Compound  Space group  System  Theory  Ru IS vs. Ru metal [mm/s]  eQV_zz(Ru) [mm/s]  Principal component of the electric field gradient at the ruthenium site [×10²¹ V/m²]  ηQ(Ru)
Ru4ScB4  I4_1/acd  99Ru Mössbauer effect  r²SCAN  -0.20  -0.48  -6.18  0.70